HSE06 on r²SCAN geometries predicts that 4H-SiC (P63mc) with O on 6.25% of the Si sites (3.0×10²¹ cm⁻³) (periodic array of neutral dopants, site beside 4 C (quasi-cubic), at the undoped r2SCAN lattice, site symmetry m, no spin-orbit coupling) (remark: not checked against measurements; the structure may be peculiar to so small a cell; another form is close in energy, and other methods may prefer it) has a doping-induced shift of the fourth-lowest level in the CB-edge splitting of 0.746 eV and a spectral weight fraction of the fourth-lowest component of the split conduction band edge of 11 %.